When Ru_Si in 4H-silicon carbide (4H polytype, charge 0, on the Si site with 4 C at 1.89 to 1.90 Å, atom: C with 3 Si at 1.88 Å and 1 Ru at 1.98 Å, 2.0 Å from the defect) is calculated with PBEsol ΔSCF on r²SCAN geometries (remark: such values missed their lab check), the core-level C 1s binding-energy shift (relative to the same site in the perfect crystal) is 0.09 eV and the core-level C 1s binding-energy shift (relative to the mean over C's sites in the perfect crystal) is 0.11 eV.
We ran transition-state theory on r²SCAN-D4//PBE0-D3(BJ) with Lindemann falloff on the gas-phase reaction Si(CH3)3(N(C(CH3)(NCH(CH3)2))(CH(CH3)2)) → Si(CH3)3(N(C(CH3)(NH))(CH(CH3)2)) + CH3CHCH2 (remark: the same calculation in ωB97M-V missed its lab check on main-group rates) and found that its log10 of the rate constant in s⁻¹ (300 °C, in 100 Pa of N2) is -9.8.